First-principles data

[r2SCAN+rVV10 with HSE06 band edges] ZrNBr/In2Se3-tet bilayer: electron barrier from the lower sheet into the upper = -0.443 eV